| Crystal | Case | Functional | Remark | log10 of the reaction efficiency k/k_coll at 100 °C in the high-pressure limit | log10 of the reaction efficiency k/k_coll at 200 °C in the high-pressure limit | log10 of the reaction efficiency k/k_coll at 300 °C in the high-pressure limit | log10 of the reaction efficiency k/k_coll at 400 °C in the high-pressure limit |
|---|---|---|---|---|---|---|---|
| gas-phase reaction HfCl4 + Si(NH2)4 → Hf(NHSi(NH2)3)Cl3 + HCl | second reactant: a molecular model of an amino group; surface modeled: silicon nitride | transition-state theory with Eckart tunneling on ωB97M-V//ωB97X-D3(BJ) | not checked against measurements; the pair has a much lower bound form, so the molecule may stay on the site instead; another of the model's groups binds in the highest saddle, which may lie too low; overstated, as the saddle lies below the reactants; the pair may be trapped as a complex | -3.4 | -3.9 | -4.2 | -4.5 |